| Crystal | System | Method | Remark | Nearest-neighbour C_ads–Rh_surf distance [Å] |
|---|---|---|---|---|
| atomic C adsorbed on Rh(111) precovered with 13.9 O per nm² | 1.01 nm² cell | rev-vdW-DF2 | an adsorbed atom has sunk below the surface | 1.96 |